Q: What does HSE12s give for a (101)-oriented LaGa₆ surface (P4/nbm) (d_slab = 11.8 Å)?
A: The electron work function is 4.21 eV.

Q: What does HSE06 give for the neutral V_Ir defect (site 1 of 3) in La₂Ir₄ZnGe₃ (P4̄m2) (30-atom supercell)?
A: The density of states N(E) averaged over approximately EF ± 0.4 eV is 0.440 states/eV per atom.